DFT results

With hybrid DFT (HSE06), we obtain for wurtzite ZnO co-doped with Li (16.7% of cation sites) and Y (16.7% of cation sites) (relaxed lattice parameters and positions (zero stress), one Zn32Li8Y8O48 SQS, no configurational averaging) (remark: the same calculation in r2SCAN+rVV10 missed its lab check) an ε_∞,⊥ of 3.55 and an electronic contribution-only relative permittivity ε_∞,33, 3 ∥ c of 3.58. Calculations on w-Al0.83Sc0.17N with 12.5% O on the anion sublattice and 4.17% compensating vacancies on the cation sublattice (relaxed lattice parameters and positions (zero stress), one Al38Sc8N42O6 SQS, no configurational averaging) with r²SCAN+rVV10 (remark: this method missed its lab check) yield an ε_∞,⊥ of 4.36 and an electronic contribution-only relative permittivity ε_∞,33, 3 ∥ c of 4.58. With DFT (r2SCAN), we obtain for wurtzite ZnO doped with 16.7% Be on the cation sites (relaxed lattice parameters and positions (zero stress), one Zn40Be8O48 SQS, no configurational averaging) (remark: the same calculation in r2SCAN+rVV10 missed its lab check) an ε_∞,⊥ of 3.97 and an electronic contribution-only relative permittivity ε_∞,33, 3 ∥ c of 4.06. With DFT (r2SCAN), we obtain for wurtzite Al0.67Sc0.33N with B on 8.33% of the cation sites (stress-free, one quasi-random Al28Sc16B4N48 cell) (remark: the same calculation in r2SCAN+rVV10 missed its lab check) an ε_∞,⊥ of 5.09 and an electronic contribution-only relative permittivity ε_∞,33, 3 ∥ c of 5.32. With DFT (r2SCAN), we obtain for wurtzite GaN co-doped with Mg (8.33% of cation sites) and Zr (8.33% of cation sites) ((0001) film, equibiaxial strain 0%, one SQS realization, cell contents Ga40Mg4Zr4N48) (remark: the same calculation in r2SCAN+rVV10 missed its lab check) an ε_∞,⊥ of 5.58 and an electronic contribution-only relative permittivity ε_∞,33, 3 ∥ c of 5.76. With r²SCAN+rVV10, we obtain for wurtzite AlN with In on 4.17% of the cation sites and Y on 4.17% of the cation sites (stress-free, one quasi-random Al44In2Y2N48 cell) (remark: this method missed its lab check) an ε_∞,⊥ of 4.43 and an electronic contribution-only relative permittivity ε_∞,33, 3 ∥ c of 4.60. With DFT (PBEsol), we obtain for wurtzite AlN co-doped with Ca (8.33% of cation sites) and Si (8.33% of cation sites) ((0001) film, equibiaxial strain +2%, one SQS realization, cell contents Al40Ca4Si4N48) (remark: the same calculation in r2SCAN+rVV10 missed its lab check) an ε_∞,⊥ of 4.79 and an electronic contribution-only relative permittivity ε_∞,33, 3 ∥ c of 4.96. With DFT (LDA), we obtain for wurtzite GaN with Lu on 33.3% of the cation sites ((0001) film at -2% biaxial strain, one quasi-random Ga32Lu16N48 cell) (remark: the same calculation in r2SCAN+rVV10 missed its lab check) an ε_∞,⊥ of 6.20 and an electronic contribution-only relative permittivity ε_∞,33, 3 ∥ c of 6.36. Calculations on wurtzite GaN with La on 8.33% of the cation sites ((0001) film at -1% biaxial strain, one quasi-random Ga44La4N48 cell) with DFT (PBEsol) (remark: the same calculation in r2SCAN+rVV10 missed its lab check) yield an ε_∞,⊥ of 6.28 and an electronic contribution-only relative permittivity ε_∞,33, 3 ∥ c of 6.51. With r²SCAN+rVV10, we obtain for wurtzite Al0.83Sc0.17N with Lu on 4.17% of the cation sites (stress-free, one quasi-random Al38Sc8Lu2N48 cell) (remark: this method missed its lab check) an ε_∞,⊥ of 4.71 and an electronic contribution-only relative permittivity ε_∞,33, 3 ∥ c of 4.90. With DFT (PBEsol), we obtain for wurtzite-type GaN containing Si at 6.25% of cation sites and charge-balancing cation vacancies at 2.08% of cation sites (relaxed lattice parameters and positions (zero stress), one Ga44Si3N48 SQS, no configurational averaging) (remark: the same calculation in r2SCAN+rVV10 missed its lab check) an ε_∞,⊥ of 5.75 and an electronic contribution-only relative permittivity ε_∞,33, 3 ∥ c of 5.93. With DFT (LDA), we obtain for wurtzite AlN doped with 8.33% B on the cation sites ((0001) film, equibiaxial strain +2%, one SQS realization, cell contents Al44B4N48) (remark: the same calculation in r2SCAN+rVV10 missed its lab check) an ε_∞,⊥ of 4.59 and an electronic contribution-only relative permittivity ε_∞,33, 3 ∥ c of 4.76. Calculations on wurtzite AlN co-doped with Mg (8.33% of cation sites) and Si (8.33% of cation sites) (relaxed lattice parameters and positions (zero stress), one Al40Mg4Si4N48 SQS, no configurational averaging) with DFT (PBEsol) (remark: the same calculation in r2SCAN+rVV10 missed its lab check) yield an ε_∞,⊥ of 4.58 and an electronic contribution-only relative permittivity ε_∞,33, 3 ∥ c of 4.82. With DFT (PBEsol), we obtain for wurtzite AlN with Yb on 16.7% of the cation sites (stress-free, one quasi-random Al40Yb8N48 cell) (remark: the same calculation in r2SCAN+rVV10 missed its lab check) an ε_∞,⊥ of 5.04 and an electronic contribution-only relative permittivity ε_∞,33, 3 ∥ c of 5.25. With DFT (PBEsol), we obtain for wurtzite AlN with Y on 8.33% of the cation sites ((0001) film at +2% biaxial strain, one quasi-random Al44Y4N48 cell) (remark: the same calculation in r2SCAN+rVV10 missed its lab check) an ε_∞,⊥ of 4.90 and an electronic contribution-only relative permittivity ε_∞,33, 3 ∥ c of 5.09. Calculations on wurtzite Al0.67Sc0.33N with La on 8.33% of the cation sites ((0001) film at -1% biaxial strain, one quasi-random Al28Sc16La4N48 cell) with DFT (r2SCAN) (remark: the same calculation in r2SCAN+rVV10 missed its lab check) yield an ε_∞,⊥ of 5.43 and an electronic contribution-only relative permittivity ε_∞,33, 3 ∥ c of 5.54.